DFT results

Within LDA, Cr3W3Pt2 (R32) is found to have a net magnetic moment of 0.22 μB per atom. Within HSE, a neutral vacant In site (Va_In) (site 2 of 4) in GaIn4BAs6 (P1, No. 1) (36-atom cell, from the pure elements) (remark: doubtful: it includes the strain energy of another functional's geometry) is found to have a formation energy of 3.47 eV. Within r2SCAN-L, Pd2HfMg (Cmmm, No. 65) is found to have a volume of 17.5 Å³ per atom. Within r2SCAN+rVV10, a sheet of Cu2MoSe4 (I-42m) (2 layers) is found to have a mean distance to the nearest neighbour of 2.372 Å, a height between the outermost atoms of 8.184 Å and a mean spacing of the layers of 5.379 Å.